Calculated properties

Task: estimate the r2SCAN result for Ti3MoGa2 (Cmmm).
Answer: cell volume per atom 15.6 Å3/atom

Q: What does the study of adsorption in HSE06 (starting from r2SCAN's structures) give for the (001) surface of HoAgTe2 (P-421m)?
A: The adsorption energy E_ads of CO calculated with the HSE06 hybrid functional is -0.46 eV.

Q: What does r2SCAN give for Ba7Au4P (Cm)?
A: The incompressibility is 23 GPa.

Task: estimate the DD-RSH-CAM with spin-orbit coupling result for hemimorphite (Zn4Si2O7(OH)2·H2O).
Answer: computed energy gap 8.05 eV